DFT results

With r²SCAN+rVV10, we obtain for CaMnSiCO₆ [R3, #146] a net magnetic moment of 0.50 μB per atom.